First-principles data

When ZrO<sub>2</sub>:Al (6.25 cat%) in the monoclinic P21/c phase with compensating V_O on 1.56% of sites (stress-free, Zr<sub>30</sub>Al<sub>2</sub>O<sub>63</sub> SQS supercell, one configuration) is calculated with r2SCAN+rVV10 (remark: not checked against measurements), the B<sub>VRH</sub> is 190 GPa and the shear modulus (Voigt–Reuss–Hill average) is 85 GPa. We ran ωB97M-V/SMD//B3LYP-D4 on the transition state in the aqueous cleavage of the Si-H bond of SiH3-H by water (3 further explicit waters, in pure water, direct path with no adduct; at this point: Si-O forms, Si-H breaks and 4 H transfers) and found that its WBI of the Si–H bond to the leaving group is 0.62, its intrinsic atomic orbital partial charge on the central silicon atom is 0.74 e, its leaving H atom charge (IAO) is -0.32 e and its Wiberg bond index (WBI) for the incipient Si–O bond is 0.44. When Ni incorporated on the Sn sublattice (Ni<sub>Sn</sub>) in rutile stannic oxide (#136) (neutral, defect concentration 1 × 10²⁰ cm⁻³) is calculated with PBEsol (partly with r2SCAN force constants) + T-matrix and Boltzmann transport (remark: the same calculation in r2SCAN missed its lab check), the mode-averaged phonon-defect scattering rate at 1.5 THz with only the interatomic force constants (IFCs) perturbed is 0.49 ns⁻¹, the mode-averaged phonon-defect scattering rate at 2 THz with only the interatomic force constants (IFCs) perturbed is 1.7 ns⁻¹, the mode-averaged phonon-defect scattering rate at 3 THz with only the interatomic force constants (IFCs) perturbed is 40 ns⁻¹, the mode-averaged phonon-defect scattering rate at 4 THz with only the interatomic force constants (IFCs) perturbed is 62 ns⁻¹, the mode-averaged phonon-defect scattering rate at 6 THz with only the interatomic force constants (IFCs) perturbed is 64 ns⁻¹ and the mode-averaged phonon-defect scattering rate at 8 THz with only the interatomic force constants (IFCs) perturbed is 57 ns⁻¹. We ran transition-state theory on optB88-vdW//r2SCAN+rVV10 on the reaction [C6H6N]* + MoCl5 → Cl* + [C6H6N]MoCl4 at a full inhibitor layer of aniline (bound by aniline + OH* → C6H6N* + H2O; 4.2 per nm²) on Cu2O(100) with 5.6 bridging OH per nm² (a model of copper's native oxide) (1.43 nm² cell, gas at 10 Pa) (remark: not checked against measurements; a surface atom is drawn up, over an unknown barrier; from a constrained structure, not a true saddle; in the adsorbed product the ligand only bridges to the surface; its electronic state is in doubt; other bonds change too; with estimated vibrations) and found that its common logarithm of the rate coefficient for the reverse process (per second) at 400 °C is 6.2.